| Crystal | Symmetry | System | Theory | Remark | Result |
|---|---|---|---|---|---|
| interstitial H near the a-Y2O3/a-SiO2 interface | - | 3.7 Å into the amorphous Y2O3 from interface 1, bonded to 1 O at charge +1, bonded to 3 Y at charge -1 | TASK | one site in one model; shallow levels aren't counted; includes a wider rearrangement of the stack; its depth differs with its charge | stable charge with the Fermi level at the VBM of amorphous Y2O3 1 e; stable charge with the Fermi level at the CBM of amorphous Y2O3 -1 e |
| h-BN | P63/mmc | interstitial Cu | r2SCAN+rVV10 with HSE06 band edges | a lower state may be missing; less sure for a partly filled d or f shell; the host's gap may be too narrow | transition level above valence band (+1/0) 4.13 eV; transition level below conduction band (+1/0) 1.38 eV; transition level above valence band (0/-1) 4.51 eV; transition level below conduction band (0/-1) 1.00 eV |
| dissociation of adsorbed RuCl2(CO)3 into adsorbed RuCl(CO)3 and Cl on Zn-precovered Ru(0001) (15.7 Zn atoms per nm²) | - | 1.02 nm² cell | harmonic transition-state theory on rev-vdW-DF2 | this method missed its lab check on clean surfaces' barriers; may be too fast, as any rise to the separated fragments isn't counted | log10 of the reaction probability per collision from the gas (300 °C) 0.0 |
| wurtzite ZnO alloyed with Ca at 50% of the cation sites | - | stress-free, one quasi-random Zn24Ca24O48 cell | HSE06 | not checked against measurements | longitudinal sound speed along c at open circuit 5.74 km/s |